Simulation summary

DD-PBE0 on HSE06 geometries gives a defect pair of an interstitial F atom and a substitutional S impurity in elemental silicon (Si) (charge 0, spin 1/2, about Cs symmetry, nucleus: Si with 1 S at 2.31 Å and 3 Si at 2.33 to 2.36 Å, 3.96 Å from the atom with the most spin) (remark: probably depends on the cell's size; sensitive to the k-mesh) a net spin on the atom (in its Voronoi cell) of 0.056 electrons.

DD-PBE0 on HSE06 geometries predicts that a defect pair of an O vacancy and Hf substituting for La in A-type lanthanum sesquioxide (charge -3, spin 1, on the O site with 4 La at a mean 2.39 Å, about Cs symmetry, nucleus: La with 7 O at 2.39 to 2.82 Å, 6.58 Å from the atom with the most spin) (remark: the ground state is unsure) has a net spin on the atom (in its Voronoi cell) of -0.010 electrons.

PBEsol on HSE06 geometries predicts that Cu substituting for Si in 3C-carborundum (3C polytype, charge -1, spin 1, about C3v symmetry, nucleus: Si with 4 C at 1.82 to 1.90 Å, 3.03 Å from the atom with the most spin, mean of 3 alike) has a net spin on the atom (in its Voronoi cell) of 0.010 electrons.

HSE06 gives a defect pair of O substituting for As and an As-on-Ga antisite defect in gallium monoarsenide (GaAs) (charge 0, spin 1/2, about C3v symmetry, nucleus: As with 4 Ga at 2.45 to 2.48 Å, 8.31 Å from the atom with the most spin, mean of 6 alike) (remark: this charge is never the stable one; the cell is far too small for this state) a net spin on the atom (in its Voronoi cell) of 0.009 electrons, a net s spin on the atom (in its PAW sphere) of 0.003 electrons and a net p spin on the atom (in its PAW sphere) of 0.002 electrons.

HSE06 predicts that a defect pair of an O vacancy and Sr substituting for Hf in monoclinic hafnium(IV) oxide (P21/c, No. 14) (charge +1, spin 1/2, on the O site with 3 Hf at a mean 2.08 Å, about C1 symmetry, nucleus: Sr with 7 O at 2.29 to 3.08 Å, part of the defect, 2.34 Å from the atom with the most spin) (remark: this charge is never the stable one) has a net spin on the atom (in its Voronoi cell) of 0.011 electrons, a net s spin on the atom (in its PAW sphere) of 0.003 electrons, a net p spin on the atom (in its PAW sphere) of 0.007 electrons, a net d spin on the atom (in its PAW sphere) of 0.004 electrons and a net f spin on the atom (in its PAW sphere) of 0.002 electrons.

HSE06 predicts that Pd substituting for Si in β-trisilicon tetranitride (charge -1, spin 3/2, about Cs symmetry, nucleus: Pd with 4 N at 1.95 to 2.03 Å, part of the defect and with the most spin) (remark: the ground state is unsure) has a net spin on the atom (in its Voronoi cell) of 1.551 electrons, a net s spin on the atom (in its PAW sphere) of -0.002 electrons, a net p spin on the atom (in its PAW sphere) of 0.058 electrons, a net d spin on the atom (in its PAW sphere) of 1.378 electrons and a net f spin on the atom (in its PAW sphere) of 0.002 electrons.

HSE06 predicts that a defect pair of a P vacancy and Si substituting for Ga in gallium monophosphide (GaP) (charge +1, spin 1/2, about Cs symmetry, nucleus: P with 4 Ga at 2.35 to 2.38 Å, 5.89 Å from the atom with the most spin, mean of 2 alike) (remark: this charge is never the stable one) has a net spin on the atom (in its Voronoi cell) of 0.042 electrons, a net s spin on the atom (in its PAW sphere) of 0.004 electrons, a net p spin on the atom (in its PAW sphere) of 0.022 electrons and a net d spin on the atom (in its PAW sphere) of 0.001 electrons.

HSE06 predicts that Si on Y's site next to a vacancy of O in cubic Y2O3 (Ia-3) (charge 0, spin 1/2, on the Y site with 6 O at a mean 2.28 Å, about C1 symmetry, nucleus: Si with 2 O at 1.68 to 1.69 Å, part of the defect and with the most spin) (remark: this charge is never the stable one) has a net spin on the atom (in its Voronoi cell) of 0.420 electrons, a net p spin on the atom (in its PAW sphere) of 0.122 electrons and a net d spin on the atom (in its PAW sphere) of 0.010 electrons.